Calculated properties

* H at the Σ5 (310)[001] symmetric tilt grain boundary in bcc W, interstitial, 1.26 solute atoms per nm²: r2SCAN meta-GGA shortest H-W distance 1.95 Å, Bader charge of the H solute -0.46 e, expansion normal to the boundary, relative to the clean one 0.01 Å